DFT results

Formula & Case & Method & Remark & Result \\
\hline
Mo(PF₃)₂(ads) → Mo(PF₃)(ads) + PF₃(ads) on Si-terminated t-MoSi₂(112) & - & rev-vdW-DF2 & this method puts whole depositions too far uphill & reaction energy (each species adsorbed separately) 1.30 eV \\
SiCH₃(ads) → CH₃(ads) + Si(ads) on Al-terminated θ-phase CuAl₂(001) & - & optB88-vdW//rev-vdW-DF2 & not checked against measurements & reaction energy (each species adsorbed separately) -0.13 eV \\
fragmentation of adsorbed SiBr₃N(CH₃)₂ into N(CH₃)₂ and SiBr₃ adspecies on Si-terminated TaSi₂(101̄2) & - & rev-vdW-DF2 & not checked against measurements & reaction energy (each species adsorbed separately) -1.10 eV \\
conversion of surface-bound cyclo[C(C)CHCHCHCH] to cyclo[C(C)CCHCHCH] by O adatoms, with OH* as co-product, on Ir(211) & - & rev-vdW-DF2 & not checked against measurements & reaction energy (each species adsorbed separately) 0.25 eV \\
reaction Al(C2H5)2(EtCp)* → Al(C2H5)2* + (EtCp)* on Al/Co-terminated CoAl(110) & - & RPBE//rev-vdW-DF2 & this method puts whole depositions too far uphill & reaction energy (each species adsorbed separately) -0.29 eV \\
the reaction Zr(CH3)(Cp)* → Zr(Cp)* + CH3* on Si-terminated ZrSi2(021) (axes c < a < b) & - & r2SCAN+rVV10//rev-vdW-DF2 & this method puts whole depositions too far uphill & reaction energy (each species adsorbed separately) -1.22 eV \\
reaction RuO(MeCp)* → Ru(MeCp)* + O* on Ru(0001) & - & RPBE//rev-vdW-DF2 & this method puts whole depositions too far uphill & reaction energy (each species adsorbed separately) -0.62 eV \\
the reaction CH2NH2* → CH2NH* + H* on Mo(110) & - & RPBE//rev-vdW-DF2 & not checked against measurements & reaction energy (each species adsorbed separately) -0.73 eV \\
a-SiO₂ with an OH site density of 4.1 sites/nm² & reaction O-H* + Hf(NO3)4 → O-Hf(NO3)3* + HNO3 at a full inhibitor layer of bis(dimethylamino)dimethylsilane (bound by SiMe2(NMe2)2 + H* → SiC4H12N* + C2H7N; 2.1 per nm²), surface cell area 1.45 nm² & HSE06-D3(BJ)//r2SCAN+rVV10 & not checked against measurements; one patch of a glass that a learned potential made; the slab has a lower form & reaction energy (from the separated reactants to the separated products) 0.77 eV \\
H-covered Si(110) surface, apart from the reacting sites & reaction GaCl3(g) → GaCl2* + Cl* (dissociative adsorption) at two bonded surface atoms (bare Si and bare Si), 1.25 nm² supercell & HSE06-D3(BJ)//r2SCAN+rVV10 with a ωB97M-V cluster correction & not checked against measurements & reaction energy (from the separated reactants to the product) -2.96 eV \\
reaction SiN(CH3)2* → N(CH3)2* + Si* on Si-terminated C49-TiSi2(021) (axes a < c < b) & - & rev-vdW-DF2 & not checked against measurements & reaction energy (each species adsorbed separately) -0.11 eV \\
loss of one I atom from adsorbed SiFI₃ to the surface, forming SiFI₂* and I*, on Si-terminated NiSi₂(111) & - & RPBE//rev-vdW-DF2 & not checked against measurements & reaction energy (each species adsorbed separately) -1.10 eV \\